When HCl/a-InGaZnO4 (coverage 6.0 nm⁻², clean starting surface) (surface area of 1.16 nm² per cell) is calculated with HSE06//r2SCAN+rVV10 (remark: a rebuilt layer, which a real surface needn't reach; one patch of a glass that a learned potential made), the highest occupied level of the slab's upper half (relative to vacuum) is -8.43 eV and the lowest unoccupied level of the slab's upper half (relative to vacuum) is -5.25 eV.
We ran ωB97M-V/C-PCM//B3LYP-D4 on the aqueous cleavage of the Si-O bond of SiH3-OSiH3 (a cluster model of hydrogen silsesquioxane) by acid hydrolysis with H3O⁺ (3 additional explicit water molecules, 1 M etchant, associative mechanism) (remark: this method missed its lab check; no saddle was found, so a constrained structure stands in for it; in ωB97M-V/SMD it lies below a neighboring minimum, so is no barrier from that side; probably too high, as the hydronium must stay beside the bond) and found that its Gibbs energy of the first transition state relative to the separated reactants (Si-O forms, 25 °C) is 82.3 kJ/mol.
When Pca2₁ HfO2 with 50% Zr on the cation sites (zero stress, single Hf16Zr16O64 SQS cell, homogeneous polarization switching with polar and spacer layers interchanged) is calculated with r2SCAN+rVV10 (remark: not checked against measurements), the energy of the reversed state relative to the start, with the dopants left in place is 0.1 meV per formula unit and the spontaneous polarization (half the charge switched along c) is 53.8 μC/cm².
When lone copper adatom on suspended monolayer 1H-MoSe2 with one Mo and three of its coordinating Se atoms missing, cut from the upper surface is calculated with rev-vdW-DF2 on r2SCAN+rVV10 geometries (remark: not checked against measurements; leaving the opening costs more), the barrier to pass through the sheet from where it lands (from above) is 0.07 eV and the barrier to pass through the sheet from where it lands (from below) is 0.00 eV.
When H atom loss from gaseous SbH3 to form SbH2 is calculated with B2GP-PLYP-D3(BJ)//ωB97X-D3(BJ) (remark: not checked against measurements), the bond dissociation energy at 0 K is 2.70 eV.
We ran r2SCAN+rVV10 on the reaction Si-H* + ZrCl4 → Si-Cl* + ZrHCl3 (ligand's swap with surface hydrogen) on Si(100)-(2×1):H (one H per dimer atom) (in-plane supercell area of 1.18 nm²) and found that its zero-point correction to the activation barrier (from the adsorbed state) is -0.02 eV, its zero-point correction to the transition-state energy (relative to the separated reactants) is -0.01 eV, its zero-point correction to the adsorption energy before reaction is 0.01 eV and its zero-point correction to the reaction energy (from the separated reactants to the separated products) is -0.05 eV.
We ran HSE06 on r2SCAN geometries on InAs (space group F-43m) doped with 5.6×10²⁰ cm⁻³ C occupying 3.12% of the As sublattice (periodic impurity array (q = 0), undoped r2SCAN+rVV10 latt. params., w/o SOC) (remark: this method missed its lab check) and found that its rise of the absorption edge is 0.277 eV, its optical effective mass of the holes is 0.460 m_e and its unscreened plasma energy is 1.29 eV.
When In on Hf's site in monoclinic HfO2 in P21/c (charge 0, spin 1/2, about C1 symmetry, nucleus: O with 3 Hf at 2.09 to 2.15 Å and 1 O at 2.33 Å, 2.33 Å from the atom with the most spin) is calculated with r2SCAN on HSE06 geometries (remark: a lower, rearranged state exists), the quadrupole coupling eQVzz/h of ¹⁷O is -4.69 MHz and the net spin on the atom (in its Voronoi cell) is 0.306 electrons.